Computed values

| Formula | System | Theory | Remark | Result |
|---|---|---|---|---|
| Hf-doped wurtzite ZnO with Hf on 4.17% of cation sites and charge-compensating vacancies on 4.17% of cation sites | 0 GPa, Zn$_{44}$Hf$_{2}$O$_{48}$ quasirandom supercell, single configuration, one polar domain | HSE | not checked against measurements | piezoelectric constant e$_{33}$ 0.72 C m⁻²; piezoelectric constant e$_{31}$ -0.53 C m⁻²; piezoelectric constant e$_{15}$ -0.40 C m⁻²; piezoelectric modulus e$_{31}$,f of a laterally clamped film -0.97 C m⁻² |
| Al-doped polar orthorhombic HfO$_{2}$ (Pca2₁) with Al on 6.25% of cation sites and charge-compensating vacancies on 1.56% of O sites | (001) film, +1% biaxial strain, Hf$_{30}$Al$_{2}$O$_{63}$ SQS cell, single domain, axis 1 = long axis, axis 3 ∥ P (fluorite reference) | DFT-LDA | not checked against measurements | piezoelectric constant e$_{33}$ -1.80 C m⁻²; piezoelectric constant e$_{31}$ -2.08 C m⁻²; piezoelectric constant e$_{32}$ -1.64 C m⁻²; piezoelectric constant e$_{15}$ -0.47 C m⁻²; piezoelectric constant e$_{24}$ 0.82 C m⁻² |
| polar orthorhombic (Pca21) ZrO2 with La on 6.25% of the cation sites and Ta on 6.25% of the cation sites | (001) film at +2% biaxial strain, one quasi-random Zr28La2Ta2O64 cell, single domain, axis 1 the long one and 3 along the polarization as counted from fluorite | r²SCAN | not checked against measurements | piezoelectric constant e$_{33}$ -2.76 C m⁻²; piezoelectric constant e$_{31}$ -4.84 C m⁻²; piezoelectric constant e$_{32}$ -2.87 C m⁻²; piezoelectric constant e$_{15}$ -0.79 C m⁻²; piezoelectric constant e$_{24}$ 0.43 C m⁻² |
| Y-doped wurtzite GaN with Y on 50% of cation sites | 0 GPa, Ga$_{24}$Y$_{24}$N$_{48}$ quasirandom supercell, single configuration, one polar domain | DFT-LDA | not checked against measurements | piezoelectric constant e$_{33}$ 2.69 C m⁻²; piezoelectric constant e$_{31}$ -0.71 C m⁻²; piezoelectric constant e$_{15}$ -0.23 C m⁻²; piezoelectric modulus e$_{31}$,f of a laterally clamped film -2.65 C m⁻² |
| polar orthorhombic ZrO$_{2}$ (space group 29) with a cation-site Ti fraction of 3.12% | zero external stress, one Zr$_{31}$TiO$_{64}$ SQS supercell, one domain, index 1 for the long axis and 3 for the polar axis, pointing along P relative to fluorite | HSE | not checked against measurements | piezoelectric constant e$_{33}$ -1.60 C m⁻²; piezoelectric constant e$_{31}$ -2.52 C m⁻²; piezoelectric constant e$_{32}$ -2.06 C m⁻²; piezoelectric constant e$_{15}$ -0.43 C m⁻²; piezoelectric constant e$_{24}$ 0.61 C m⁻² |
| Mg-doped wurtzite ZnO with Mg on 66.7% of cation sites | (0001) growth plane, -1% biaxial strain, one quasi-random Mg$_{32}$Zn$_{16}$O$_{48}$ simulation cell, free of domain walls | r²SCAN | not checked against measurements | piezoelectric constant e$_{33}$ 1.40 C m⁻²; piezoelectric constant e$_{31}$ -0.68 C m⁻²; piezoelectric constant e$_{15}$ -0.48 C m⁻²; piezoelectric modulus e$_{31}$,f of a laterally clamped film -1.41 C m⁻² |
| Sr-doped polar orthorhombic Hf$_{0.5}$Zr$_{0.5}$O$_{2}$ (Pca2₁) with Sr on 3.12% of cation sites and charge-compensating vacancies on 1.56% of O sites | (111) film, 0% biaxial strain, Zr$_{16}$Hf$_{15}$SrO$_{63}$ SQS cell, single domain, axis 1 = long axis, axis 3 ∥ P (fluorite reference) | r2SCAN+rVV10 | not checked against measurements | piezoelectric constant e$_{33}$ -1.49 C m⁻²; piezoelectric constant e$_{31}$ -1.44 C m⁻²; piezoelectric constant e$_{32}$ -1.72 C m⁻²; piezoelectric constant e$_{15}$ -0.23 C m⁻²; piezoelectric constant e$_{24}$ 0.61 C m⁻² |
| Y-doped polar orthorhombic Hf$_{0.5}$Zr$_{0.5}$O$_{2}$ (Pca2₁) with Y on 6.25% of cation sites and charge-compensating vacancies on 1.56% of O sites | (001) film, 0% biaxial strain, Hf$_{15}$Zr$_{15}$Y$_{2}$O$_{63}$ SQS cell, single domain, axis 1 = long axis, axis 3 ∥ P (fluorite reference) | r2SCAN+rVV10 | not checked against measurements | piezoelectric constant e$_{33}$ -1.42 C m⁻²; piezoelectric constant e$_{31}$ -1.28 C m⁻²; piezoelectric constant e$_{32}$ -1.56 C m⁻²; piezoelectric constant e$_{15}$ -0.18 C m⁻²; piezoelectric constant e$_{24}$ 0.65 C m⁻² |
| Y-doped wurtzite Al$_{0.67}$Sc$_{0.33}$N with Y on 8.33% of cation sites | (0001) growth plane, -3% biaxial strain, one quasi-random Al$_{28}$Sc$_{16}$Y$_{4}$N$_{48}$ simulation cell, free of domain walls | r2SCAN+rVV10 | not checked against measurements | piezoelectric constant e$_{33}$ 1.75 C m⁻²; piezoelectric constant e$_{31}$ -0.70 C m⁻²; piezoelectric constant e$_{15}$ -0.54 C m⁻²; piezoelectric modulus e$_{31}$,f of a laterally clamped film -1.58 C m⁻² |
| polar orthorhombic (Pca21) HfO2 with Nb on 12.5% of the cation sites and N on 6.25% of the anion sites | stress-free, one quasi-random Hf28Nb4O60N4 cell, single domain, axis 1 the long one and 3 along the polarization as counted from fluorite | GGA-PBEsol | not checked against measurements | piezoelectric constant e$_{33}$ -1.14 C m⁻²; piezoelectric constant e$_{31}$ -1.75 C m⁻²; piezoelectric constant e$_{32}$ -1.45 C m⁻²; piezoelectric constant e$_{15}$ -0.36 C m⁻²; piezoelectric constant e$_{24}$ 0.71 C m⁻² |
| Mg-doped wurtzite ZnO with Mg on 4.17% of cation sites | 0 GPa, Zn$_{46}$Mg$_{2}$O$_{48}$ quasirandom supercell, single configuration, one polar domain | r²SCAN | not checked against measurements | piezoelectric constant e$_{33}$ 1.27 C m⁻²; piezoelectric constant e$_{31}$ -0.64 C m⁻²; piezoelectric constant e$_{15}$ -0.49 C m⁻²; piezoelectric modulus e$_{31}$,f of a laterally clamped film -1.29 C m⁻² |
| polar orthorhombic Hf$_{0.5}$Zr$_{0.5}$O$_{2}$ (space group 29) with a cation-site Ce fraction of 6.25% | (111) film, -3% biaxial strain, Hf$_{15}$Zr$_{15}$Ce$_{2}$O$_{64}$ SQS cell, single domain, axis 1 = long axis, axis 3 ∥ P (fluorite reference) | r²SCAN | not checked against measurements | piezoelectric constant e$_{33}$ -2.12 C m⁻²; piezoelectric constant e$_{31}$ -1.31 C m⁻²; piezoelectric constant e$_{32}$ -1.88 C m⁻²; piezoelectric constant e$_{15}$ -0.11 C m⁻²; piezoelectric constant e$_{24}$ 0.84 C m⁻² |